Calculated properties

Within r²SCAN+SOC, the neutral C vacancy (VC) (next to 6 Ta) in NbTa₂CN₂ (Cm, monoclinic) (36 atoms per supercell, pure elements as reference) (remark: doubtful: it includes the strain energy of another functional's geometry) is found to have a formation enthalpy of 2.05 eV.
The neutral Mg vacancy (VMg) in Sc₆Mg₂C (Fm3̄m, cubic) (36 atoms per supercell, pure elements as reference) was studied in PBEsol, where its formation enthalpy equals 2.18 eV.
Within rMS-RPBEl, neutral interstitial H (Hᵢ) in Sn₂Pt₃ (Cmcm, orthorhombic) (Pt-rich environment, 30 atoms per supercell) (remark: doubtful: it includes the strain energy of another functional's geometry) is found to have a formation enthalpy of 0.79 eV.
A neutral La-on-Nb antisite defect (LaNb) in Al₄Nb₂La (I4/mmm, tetragonal) (28 atoms per supercell, pure elements as reference) was studied in HSE06 (remark: doubtful: it includes the strain energy of another functional's geometry), where its formation enthalpy equals 1.21 eV.